First-principles data

According to DFT-r2SCAN, CuLa2SeSi [No. 194] has a cell volume per atom of 24.3 Å^3/atom.